DFT results

bare TiN(100), bis(ethylcyclopentadienyl)ruthenium adsorbed on a full inhibitor layer of trichloro(propyl)silane (bound by Si(nPr)Cl3 → SiC3H7Cl2* + Cl*; 1.7 per nm²), less one molecule per cell,, 1.78 nm² cell by rev-vdW-DF2//r2SCAN+rVV10 (remark: not checked against measurements) => molecular adsorption energy (negative if bound) -1.45 eV
bare molybdenum(110), C6H6 adsorbed, 1.12 nm² periodic slab model by optB88-vdW//r2SCAN+rVV10 (remark: not checked against measurements) => molecular adsorption energy (negative if bound) -2.32 eV